Simulation summary

Q: What does r²SCAN give for fcc Rh Σ9 (221)[1-10] symmetrical tilt grain boundary with B impurity (areal solute density 1/0.87 nm⁻²) (remark: not checked against measurements; the host has moments that may be an artifact)?
A: The free-surface segregation energy, ΔE_seg^FS, relative to interstitial solute in bulk Rh, for the lowest-energy site on either fracture surface (negative = segregation favored) is -0.62 eV.

Task: estimate the r²SCAN result for N at the coincidence interface of Rh(111) with N-terminated WC-type TaN(0001) (A = 1.00 nm² per solute, coincidence lattice of 16:13 surface meshes, azimuthal rotation 13.9°, TaN strained by 1.5% and 1.5%) (remark: not checked against measurements; an idealized interface, with no sites tried inside the TaN; the host has moments that may be an artifact; the fracture surfaces are metastable).
Answer: surface segregation energy of an interstitial solute from bulk Rh onto the Rh fracture surface (< 0 when bound) -2.24 eV

Task: estimate the r²SCAN result for H segregant at the Ti-terminated Rh(111)/TiN(111) coincidence interface (A = 1.00 nm² per solute, coincidence lattice of 16:13 surface meshes, azimuthal rotation 13.9°, TiN strained by -0.4% and -0.4%) (remark: not checked against measurements; an idealized interface, with no sites tried inside the TiN; the conductor would break within itself first).
Answer: surface segregation energy of an interstitial solute from bulk Rh onto the Rh fracture surface (< 0 when bound) -0.87 eV